Calculated properties

According to DFT (PBEsol), Hf₆Sb₂As (space group #189) has a wavenumber of the lowest-lying optical phonon at the Brillouin zone centre (negative if imaginary) of -32.44 cm-1.
At the HSE06 hybrid DFT level, Ga4AlP5 (space group I-4m2) (at 4.5 GPa) shows a threshold energy for strong absorption (10 per micrometer) of 3.756 eV, a spectral reflectance at 589 nm of 26.18 %, a 589 nm refractive index of 3.095, an Im(ñ) at 589 nm of 0.000 and an Im(ñ) at 193 nm of 3.097.